Simulation summary

Task: estimate the DFT-PBE result for a neutral vacant Mg site (Va_{Mg}) in B1 MgO (Mg-rich case, periodic cell with 32 atoms).
Answer: formation energy E_f 8.21 eV

Q: What does DFT-PBE give for a neutral Si vacancy (site 2 of 2) in HfZrSi2O8 (space group Pm) (24-atom cell, from the pure elements)?
A: The formation energy E_f is 13.50 eV.

Task: estimate the DFT-PBEsol result for a neutral O vacancy (next to 1 Ge and 2 Si) in GeSiO4 (space group Cmmm) (under +2% of biaxial strain in the (001) plane ({001} on the underlying tetragonal axes), 24-atom cell, from the pure elements).
Answer: formation energy E_f 4.74 eV

Task: estimate the DFT (r2SCAN) result for neutral antisite Mg on the Si sublattice (Mg_{Si}) in CaMgSi (space group Pnma) (24-atom host supercell, chemical potentials taken from the elemental phases) (remark: doubtful: it includes the strain energy of another functional's geometry).
Answer: formation energy E_f 2.69 eV

Task: estimate the DFT (LDA) result for neutral antisite Ge on the Si sublattice (Ge_{Si}) in Si3Ge3N8 (space group R3) (28-atom host supercell, chemical potentials taken from the elemental phases) (remark: doubtful: it includes the strain energy of another functional's geometry).
Answer: formation energy E_f 2.59 eV

Q: What does DFT-PBEsol give for a neutral vacant Te site (Va_{Te}) (site 2 of 2) in In4Te3 (space group R-3m) (Te-rich case, periodic cell with 28 atoms) (remark: doubtful)?
A: The formation energy E_f is 1.56 eV.

Q: What does DFT-PBEsol give for neutral antisite Al on the Cu sublattice (Al_{Cu}) in TiCuAl4 (space group Cmmm) (24-atom host supercell, chemical potentials taken from the elemental phases)?
A: The formation energy E_f is 0.83 eV.

Q: What does SCAN give for a neutral vacant O site (Va_{O}) (6-fold site) in BaPbZr2O6 (space group Amm2) (30-atom host supercell, chemical potentials taken from the elemental phases) (remark: doubtful: it includes the strain energy of another functional's geometry)?
A: The formation energy E_f is 6.95 eV.